Simulation summary

We ran RPBE on r2SCAN geometries on Hf impurity in molybdenum [Im-3m, No. 229] (remark: the same calculation in r2SCAN missed its lab check on differences between solutes) and found that its Q_vac (equilibrium, from the most stable site) is 3.96 eV.